DFT results

praseodymium silver silicide Pr₂AgSi₃ (Imm2, No. 44) / DFT (r2SCAN) (remark: 4f moments left out) / net spin moment: 0.00 μB/atom
barium bismuth indium oxide Ba₄BiInO₈ (Cmmm, No. 65) / hybrid DFT (HSE06) / net spin moment: 0.00 μB/atom
rubidium manganese fluoride Rb₂MnF₅ (P4/mmm, No. 123) / DFT (r2SCAN) / net spin moment: 0.00 μB/atom
Sr-Au-Bi compound Sr₂Au₃Bi (Fmmm, No. 69) / r2SCAN+rVV10 / net spin moment: 0.00 μB/atom
liberite (lithium beryllium silicate) / hybrid DFT (HSE06) / net spin moment: 0.00 μB/atom
HfSSe₂ (P-1, No. 2) / rev-vdW-DF2 / net spin moment: 0.00 μB/atom
titanium niobium carbide TiNbC₂ (R-3m, No. 166) / DFT (r2SCAN) / net spin moment: 0.00 μB/atom
scandium zirconium nitride ScZr₅N₄ (C2/m, No. 12) / DFT (r2SCAN) / net spin moment: 0.00 μB/atom
CsAsOF4 (P21/c) / r2SCAN+rVV10 / net spin moment: 0.00 μB/atom
AuTl2Sn3 (Cm) / DFT (r2SCAN) / net spin moment: 0.00 μB/atom
ordered CdTe₀.₂₅S₀.₇₅ (I-42m, No. 121) / r2SCAN+rVV10 / net spin moment: 0.00 μB/atom
ordered K₀.₅Li₀.₅PO₃ (C2/c, No. 15) / DFT (r2SCAN) / net spin moment: 0.00 μB/atom
NSbTb₂ (P4/nmm, No. 129) / r2SCAN+rVV10 (remark: 4f moments left out) / net spin moment: 0.00 μB/atom
HgCd2Te3 (Imm2) / HSE06+D3 / net spin moment: 0.00 μB/atom
Sm3WO6Cl3 (P63/m) / PBE0 (remark: 4f moments left out) / net spin moment: 0.00 μB/atom
FeAs4 (P21/c) / DFT (r2SCAN) / net spin moment: 0.00 μB/atom
ThOs2SiC (Cmcm) / DFT (r2SCAN) / net spin moment: 0.00 μB/atom
neodymium dioxycarbonate (Cmcm, No. 63) / hybrid DFT (HSE06) (remark: 4f moments left out) / net spin moment: 0.00 μB/atom
gallium tantalum nitride GaTa₃N₄ (Pm-3m, No. 221) / DFT (r2SCAN) / net spin moment: 0.00 μB/atom
barium chromium selenide Ba₃CrSe₅ (P6₃/mcm, No. 193) / r2SCAN+U / net spin moment: 0.00 μB/atom
titanium thallium carbide Ti₂TlC (P6₃/mmc, No. 194) / DFT (r2SCAN) / net spin moment: 0.00 μB/atom
AsNiO₄Tl (R-3, No. 148) / DFT (r2SCAN) / net spin moment: 0.00 μB/atom
GeHoSi (Cmcm, No. 63) / DFT (r2SCAN) (remark: 4f moments left out) / net spin moment: 0.00 μB/atom
Sr-Ni-Ir compound SrNi₂Ir₃ (P6/mmm, No. 191) / DFT (r2SCAN) / net spin moment: 0.00 μB/atom
cadmium beryllium telluride CdBe₄Te₅ (I-4m2, No. 119) / HSE06+D3 / net spin moment: 0.00 μB/atom
Mg₃O₂₄P₆V₄ (P-1, No. 2) / r2SCAN+U / net spin moment: 0.00 μB/atom
bismuth indium telluride Bi₂In₂Te₅ (P-3m1, No. 164) / r2SCAN+rVV10 / net spin moment: 0.00 μB/atom
strontium zinc silicide SrZnSi (P6₃/mmc, No. 194) / DFT (r2SCAN) / net spin moment: 0.00 μB/atom
Al₄As₄SeZn (R3m, No. 160) / DFT (r2SCAN) / net spin moment: 0.00 μB/atom
Ti5ON4 (Immm) / DFT (r2SCAN) / net spin moment: 0.00 μB/atom
lanthanum titanium oxide La₂TiO₅ (Pnma, No. 62) / r2SCAN+U+rVV10 / net spin moment: 0.00 μB/atom
Ti2AlGe3 (Amm2) / r2SCAN+rVV10 / net spin moment: 0.00 μB/atom